Simulation summary

| formula | symmetry | theory | atomic volume [A^3/atom] |
|---|---|---|---|
| Ba8PdPtP2 | C2/m, monoclinic | r2SCAN | 49.1 |